Computed values

According to r2SCAN+rVV10, Ca2 Ge2 Li2 Se2 Sr1 Te4 [R3̄m] has a lowest optical vibration at Γ of 30 cm⁻¹, a highest vibration at Γ, with the longitudinal shift of 346 cm⁻¹ and a mean frequency of the polar vibrations of 53 cm⁻¹.